| Formula | Symmetry | Case | Theory | Remark | me* [m_e] | expt. |
|---|---|---|---|---|---|---|
| moganite (SiO2) | C2/c | -3% uniaxial strain along [100] | MGGAC | - | 0.50 | SiO2 (amorphous): electron mass 0.5 m_e (film, tunnelling effective mass, thermally grown thin oxide, Fowler-Nordheim tunnelling) |
| RbCl2 | I4/mmm | - | r²SCAN+D3(BJ) | - | 1.43 | - |
| InB4PSb4 | I-4 | - | mBJ | - | 0.38 | - |
| In4AlP3As2 | Imm2 | - | MS0 | - | 0.08 | - |
| NaSrRhF6 | P312 | - | AM05 | doubtful | 4.53 | - |
| Ca3BiClBr2 | P4/mmm | - | HSE06 | - | 0.41 | - |
| PbCdF4 | P4/mmm | under 10 GPa | mBEEF | - | 0.48 | - |
| C2H6N10O2 | P-1 | - | r²SCAN+D3(BJ) | doubtful | 4.51 | - |
| Sr3In2O6 | I4/mmm | +1.5% biaxial strain in the (001) plane | HLE16 | - | 0.39 | - |
| C10H12P2O4 | P-1 | under 2 GPa | rVV10 | - | 1.45 | - |
| Ga7P6Sb | Cm | - | BEEF-vdW | doubtful | 0.22 | - |
| AgCN | R3m | - | mTASK | - | 0.70 | - |
| C2H8N2 | P21/c | under 3 GPa | rVV10 | - | 0.58 | - |
| Li2MgSiS4 | I-4 | biaxially strained by +1% in the (001) plane | HSE06 | - | 0.48 | - |
| Au2CdSiSeTe3 | P1 | - | r²SCAN | - | 0.34 | - |
| MgHgSi2P4 | I-4 | - | HISS | - | 0.46 | - |